DFT results

Calculations on an O atom (bonded to 3 Ga; 3.76 Å from the defect) at interstitial H (charge -1; as a hydroxyl; nearest metals Ga at 2.4 Å, In at 2.5 Å, In at 2.8 Å, Ga at 2.9 Å and Ga at 3.0 Å) in amorphous In-Ga oxide (In:Ga = 1:2) with HSE06 on r2SCAN geometries (remark: such values missed their lab check; a learned potential made the glass; it may ionize in a larger cell; metals trap two of the electrons, and in HSE06 such forms are almost never as stable as charge +1) yield a ¹⁷O C_Q of 4.58 MHz.
Calculations on the gas-phase ligand exchange Ru(C2H5)Cp(CO)2 + AlCl3 → Ru(C2H5)Cl(CO)2 + AlCpCl2 with ωB97X-D3(BJ) yield a length of the newly formed Ru–Cl bond in the first product of 2.32 Å, a Mayer bond order of the first product's new ruthenium–chlorine bond of 0.84, a partial atomic charge (Hirshfeld) on Ru in product 1 of 0.35 e, an Al-C distance (new bond, second product) of 2.19 Å, a Mayer bond order between the newly bonded Al and C atoms in the second product of 2.18 and a partial atomic charge of aluminum in the second product (Hirshfeld method) of 0.46 e.